First-principles data

compound	case	method	remark	0 K thermochemical threshold energy [eV]
dissociative ionization of gaseous Pd(OH) by electron impact yielding Pd⁺ + OH + 2 e⁻	-	ωB97M-V//ωB97X-D3(BJ)	not checked against measurements	10.46
gas-phase dissociative electron attachment e⁻ + SiMe(OEt)2 → Si(OEt)2⁻ + CH3	-	r2SCAN-D4//ωB97X-D3(BJ)	not checked against measurements	1.82
reaction TiCl3(O2CH)(g) + e⁻ → TiCl2(O2CH)⁺(g) + Cl⁻(g) + e⁻	-	B2GP-PLYP-D3(BJ)//ωB97X-D3(BJ)	not checked against measurements	8.03
the gas-phase ion-pair formation e⁻ + AsH2(OH) → AsH2⁺ + OH⁻ + e⁻	-	B2GP-PLYP-D3(BJ)//ωB97X-D3(BJ)	not checked against measurements	10.84
gas-phase dissociative electron attachment e⁻ + ZnMe(CF3) → Zn(CF3) + CH3⁻	-	CCSD(T)//ωB97X-D3(BJ)	not checked against measurements	3.21
gas-phase dissociative electron attachment e⁻ + tBuSH → StBu + H⁻	parent molecule: tert-butanethiol	B2GP-PLYP-D3(BJ)//ωB97X-D3(BJ)	not checked against measurements	3.11
gas-phase ion-pair formation e⁻ + SiCpH3 → SiCpH2⁺ + H⁻ + e⁻	-	PBE0-D3(BJ)//ωB97X-D3(BJ)	not checked against measurements	9.20
the gas-phase ion-pair formation e⁻ + RuO3F → RuO3⁺ + F⁻ + e⁻	-	r2SCAN-D4//ωB97X-D3(BJ)	not checked against measurements; the double hybrid and the other functionals disagree	10.79
the gas-phase dissociative ionization e⁻ + Si(OMe)3(OAc) → Si(OMe)3 + OAc⁺ (rearranged) + 2 e⁻	-	B2GP-PLYP-D3(BJ)//ωB97X-D3(BJ)	not checked against measurements	13.00
gas-phase dissociative ionization e⁻ + Zn(iPr)2 → Zn(iPr)⁺ + iPr + 2 e⁻	-	CCSD(T)//ωB97X-D3(BJ)	not checked against measurements	9.45
gas-phase ion-pair formation e⁻ + SiMe(NEt2) → SiMe⁻ + NEt2⁺ (rearranged) + e⁻	-	r2SCAN-D4//ωB97X-D3(BJ)	not checked against measurements	7.98
gas-phase dissociative electron attachment e⁻ + PH2Me → PHMe⁻ + H	-	ωB97M-V//ωB97X-D3(BJ)	not checked against measurements	2.58